Simulation summary

r2SCAN+U gives rhombohedral Sc2AlVO6 (R3) a √⟨u²⟩ per Cartesian component for Sc at 298 K of 0.066 Å, a √⟨u²⟩ per Cartesian component for Al at 298 K of 0.063 Å, a √⟨u²⟩ per Cartesian component for V at 298 K of 0.059 Å and a √⟨u²⟩ per Cartesian component for O at 298 K of 0.072 Å.